DFT results

LiPr₂O₃H in Immm / MACE-MPA-0 (machine-learned potential) / lowest optical phonon frequency at Γ (imaginary shown as negative): 95.00 cm^-1
PtCu2 in Fm-3m / DFT (r2SCAN) / lowest optical phonon frequency at Γ (imaginary shown as negative): 171.3 cm^-1
ScZrO in P4/nmm / DFT-PBEsol / lowest optical phonon frequency at Γ (imaginary shown as negative): 115.9 cm^-1 / phonon contribution to the basal-plane electrical resistivity at 300 K: 55.59 μΩ cm / phonon contribution to the c-axis resistivity at 300 K: 32.50 μΩ cm / dimensionless electron–phonon coupling λ_el-ph: 0.658 / electron mean free path λ (300 K): 2.805 nm
NbMoPd in P4/nmm / hybrid DFT (HSE06) / lowest optical phonon frequency at Γ (imaginary shown as negative): 107.9 cm^-1
O1-NiO₂ in P3̄m1, +3.6% shear strain between [1-100] and [0001] / rVV10 (remark: doubtful: it relaxed to a cell whose proportions differ from the given one's by over 8%) / lowest optical phonon frequency at Γ (imaginary shown as negative): 470.9 cm^-1
Pt₅S₃Se₅Te₂ in P3m1, -2% biaxial strain in the (0001) plane / rVV10 / lowest optical phonon frequency at Γ (imaginary shown as negative): 12.06 cm^-1
HfSeTe in P3m1, +2.4% uniaxial strain along [11-20] / rVV10 / lowest optical phonon frequency at Γ (imaginary shown as negative): 16.91 cm^-1
β-As2Te3 in R-3m, -4.5% uniaxial strain along [0001] / rVV10 / lowest optical phonon frequency at Γ (imaginary shown as negative): -57.34 cm^-1
ZrNi₂In in P6₃/mmc / DFT-PBEsol / lowest optical phonon frequency at Γ (imaginary shown as negative): 88.77 cm^-1 / phonon contribution to the basal-plane electrical resistivity at 300 K: 17.85 μΩ cm / phonon contribution to the c-axis resistivity at 300 K: 20.17 μΩ cm / dimensionless electron–phonon coupling λ_el-ph: 0.310 / electron mean free path λ (300 K): 6.324 nm
Li3NbO4 in I4/mmm, +1.5% biaxial strain in the (110) plane, other dimensions held / r2SCAN+D3(BJ)-ATM / lowest optical phonon frequency at Γ (imaginary shown as negative): -155.5 cm^-1 / orientationally averaged electronic relative permittivity ε_r,∞: 4.500 / long-wavelength index of refraction (isotropic average): 2.121
TaNbTi in Imma, on the lattice of TaNbMn / DFT-PBEsol / lowest optical phonon frequency at Γ (imaginary shown as negative): 118.9 cm^-1
SnI₃ in C2/m / r2SCAN+D3(BJ) / lowest optical phonon frequency at Γ (imaginary shown as negative): 17.30 cm^-1
K2HfWO6 in Fm-3m / hybrid DFT (HSE06) / lowest optical phonon frequency at Γ (imaginary shown as negative): 108.6 cm^-1
Rb₂NaKH₄ in Cmmm / BEEF-vdW / lowest optical phonon frequency at Γ (imaginary shown as negative): -197.1 cm^-1
ordered Ta₀.₂₅Nb₀.₇₅S₂ in C2/m / HSE06+D3(BJ) / lowest optical phonon frequency at Γ (imaginary shown as negative): 105.8 cm^-1
PbGe₅Si₂ in P3m1 / DFT-PBEsol / lowest optical phonon frequency at Γ (imaginary shown as negative): 29.56 cm^-1
BaPt₂Cu₃ in P6/mmm / PET-OMat-S (machine-learned potential) / lowest optical phonon frequency at Γ (imaginary shown as negative): 60.08 cm^-1
BaSrCa2Sb2O in I4mm / PBEsol0 / lowest optical phonon frequency at Γ (imaginary shown as negative): 66.92 cm^-1
Ga₃AlAs₂Sb₂ in R3m, -1% uniaxial strain along [1-100] / GAM / lowest optical phonon frequency at Γ (imaginary shown as negative): 42.92 cm^-1
Co2GaGe in Fm-3m, +4.5% biaxial strain in the (001) plane / hybrid DFT (HSE06) / lowest optical phonon frequency at Γ (imaginary shown as negative): 157.0 cm^-1
K₂CuBi in Cmcm / PET-MAD-S 1.6 (machine-learned potential) / lowest optical phonon frequency at Γ (imaginary shown as negative): 12.55 cm^-1
VRuAuZn in F-43m / MACE-MPA-0 (machine-learned potential) / lowest optical phonon frequency at Γ (imaginary shown as negative): 134.2 cm^-1
In₂Al₂P₃As in R3m, +3% biaxial strain in the (0001) plane, other dimensions held / PET-OMAD-S (machine-learned potential) / lowest optical phonon frequency at Γ (imaginary shown as negative): 42.92 cm^-1
chi-WCo₃, -3% biaxial strain in the (0001) plane, other dimensions held / EAM (force field) / lowest optical phonon frequency at Γ (imaginary shown as negative): -79.37 cm^-1